Formula & Symmetry & System & Method & Remark & Result & measured \\
\hline
Cd$_3$Hg$_2$S$_5$ & R3m & -3% [0001] uniaxial strain, lateral dimensions fixed & r2SCAN+D3(BJ) & - & ΔE vs. the undeformed cell 6.632 meV per atom; axial stress under uniaxial loading (tensile positive) -2.804 GPa & - \\
MgY4Se7 & Cm & +3% uniaxial strain along [010] & PBEsol & doubtful & average ε$_∞$ 8.567; orientationally averaged refractive index in the long-wavelength limit 2.927 & - \\
Y$_2$LiSb$_4$ & P$\bar{4}$m2 & at the lattice parameters of Y$_2$ZnSb$_4$ & optB88-vdW & - & DOS within ~0.2 eV of E$_F$ 0.408 states/eV per atom & - \\
zinc-blende boron phosphide & F$\bar{4}$3m & (111) biaxial strain, ε$_∥$ = -3.6%, ε$_⊥$ = 0 & GW (G0W0@PBE) & - & computed E$_{gap}$ 1.6 eV & unstrained BP (zinc blende, F-43m): band gap 2.0 eV \\